Computed values

Within r2SCAN meta-GGA, BAs (boron monoarsenide) [F-43m] (in biaxial tension in (111), equal strains in the plane, free along its normal) is found to have a length of the most stretched B–As bond at 0% biaxial strain of 2.072 Å, a length of the most stretched B–As bond at 0.8% biaxial strain of 2.085 Å, a length of the most stretched B–As bond at 2% biaxial strain of 2.105 Å, a length of the most stretched B–As bond at 4% biaxial strain of 2.139 Å, a length of the most stretched B–As bond at 6% biaxial strain of 2.174 Å and a length of the most stretched B–As bond at 8% biaxial strain of 2.209 Å.